CuAg5 (Cmmm), +3% biaxial strain in the (001) plane by DFT-LDA (remark: doubtful: the k-mesh, or the interpolation on it, may be too coarse) => electronic density of states near the Fermi level (within about 0.2 eV) 0.272 states/eV per atom
La3NiO (Pm-3m) by r2SCAN meta-GGA => theoretical energy gap 0.00 eV
CuBi2S3F (P2_1/m) by DFT-LDA => theoretical energy gap 0.00 eV
Ti3Pt2NiSi3 (P3m1) by DFT (PBEsol) => elastic-constant Debye temperature TD 418.9 K
hexagonal dicobalt germanide (P6_3/mmc) by vdW-DF-cx => theoretical energy gap 0.00 eV; vs lab value: band gap = 0 eV (hexagonal, metallic, no gap)
TaNbInC (P-3m1) by DFT (PBEsol) => volume per atom 15.4 Å3/atom
Al4PAsBiSb (Pm) by r2SCAN meta-GGA => density ρ 4.370 g cm⁻³, mean NN distance 2.503 Å, lattice constant a 7.251 Å, unit-cell edge length b 4.178 Å, c 7.255 Å, cell angle beta (conventional cell) 109.7 degrees
TlNiInF6 (P312), on the lattice of TlNiGaF6 by HSE06 hybrid DFT => magnetic moment per atom 0.22 μB per atom
CrRh2Sn (Fm-3m) by r2SCAN meta-GGA => volume per atom 15.3 Å3/atom
FeCoGa (P3m1) by DFT (PBEsol) => magnetic moment per atom 0.79 μB per atom
YSc2Pd3 (P4/mmm), -0.8% biaxial strain in the (001) plane by TASK => electronic density of states near the Fermi level (within about 0.2 eV) 0.558 states/eV per atom
Cs2LiCrH6 (P-3m1) by MS2 => maximum spin magnetic moment on a single atom 2.661 Bohr magnetons
V4Pt (Fmmm), at 12 GPa by DFT (PBEsol) => electronic density of states near the Fermi level (within about 0.2 eV) 1.077 states/eV per atom, arithmetic mean of the Voigt and Reuss shear moduli 63.38 GPa, VRH-averaged elastic modulus E 176.4 GPa, ν (Hill average) 0.391, polycrystalline longitudinal sound velocity 5.851 km/s, transverse acoustic velocity vT in polycrystalline form 2.473 km/s
Mg3SiS2F6 (P-3m1) by MS0 => CBM effective mass 0.36 m₀
YTeF (P6_3/mmc) by DFT (PBEsol) => CBM effective mass 0.38 m₀
CoCuAl6 (P-6m2) by PET-OMat-S (machine-learned potential) => lowest q = 0 optical phonon frequency ν_opt (minus sign if imaginary) -91.52 cm^-1
C7H8O2Te (P-1), at 2 GPa by HSE06+D3(BJ) => CBM effective mass 1.64 m₀
C20H16Br4FeS8Se8 (P-1), -1.6% biaxial strain in the (010) plane by DFT-LDA => magnetic moment per atom 0.08 μB per atom
CaLaGaSn (Amm2) by r2SCAN meta-GGA => volume per atom 29.4 Å3/atom
ScBi2S4 (R-3m) by r2SCAN+rVV10 => volume per atom 23.6 Å3/atom
CdSc2S4 (R-3m) by PET-MAD-S 1.6+D3(BJ) (machine-learned potential) => incompressibility 49 GPa
spinel ZnGa2O4 (Fd-3m), -0.8% uniaxial strain along [001] by HSE06 hybrid DFT => CBM effective mass 0.27 m₀
LaPb (I4_1/amd) by DFT (PBEsol) => density ρ 9.405 g cm⁻³, mean NN distance 3.328 Å, lattice constant a 4.706 Å, c 11.04 Å, mean distance between the lanthanum site and the 12 closest atoms 3.527 Å
WCoNiCu (Pmmm) by HSEsol => theoretical energy gap 0.00 eV
Sr2Au10AlGa (P-4m2), -3% uniaxial strain along [001] by DFT-LDA => electronic density of states near the Fermi level (within about 0.4 eV) 0.334 states/eV per atom
cubic perovskite thallium manganese fluoride by mBJ => theoretical energy gap 3.75 eV
MgCdZn2Te4 (P3m1) by HSE12 => theoretical energy gap 2.33 eV
C18H12N6NiS4 (P-1), at 1 GPa by r2SCAN+D3(BJ) => longest C bond length in the first coordination shell 1.404 Å, volumetric strain -5.323 %
Ag5FCl4 (I4/mmm) by PET-MAD-S 1.6+D3(BJ) (machine-learned potential) => volume per atom 21.0 Å3/atom
Cd2SnSiAs4 (I-42m) by PET-MAD-S 1.6 (machine-learned potential) => ΔEf -0.16 eV atom⁻¹
MoRuCo (Amm2), +1% biaxial strain in the (001) plane, other dimensions held by r2SCAN meta-GGA => electronic density of states near the Fermi level (within about 0.2 eV) 0.969 states/eV per atom, strain energy per atom 5.253 meV per atom, half-trace of the in-plane stress tensor (compression negative) 6.502 GPa
MnAg2Ga (P4/mmm) by DFT (PBEsol) => electronic density of states near the Fermi level (within about 0.4 eV) 0.427 states/eV per atom, maximum spin magnetic moment on a single atom 3.477 Bohr magnetons